Computed values

crystal & space group & system & theory & remark & result \\
\hline
Mg$_4$IrCu$_2$ & R$\bar{3}$m & (0001) face, film thickness 14.1 Å & HSE06 & - & work function Φ 3.42 eV \\
SrBi2O6 & P63/mcm & (10-11) surface, 8.8 Å film & PET-OMat-S (machine-learned potential) & - & E$_{surf}$ 0.95 J/m² \\
YbRhIn$_5$ & P4/mmm & calcium incorporated on the ytterbium sublattice, 1 out of 4 & r2SCAN+SOC & doubtful & near-Fermi-level density of states (DOS, window half-width ≈ 0.4 eV) 1.123 states/eV per atom \\
Fe$_8$Al$_2$Si & C2/m & (100) face, film thickness 10.0 Å & r2SCAN & - & calculated band gap 0.00 eV \\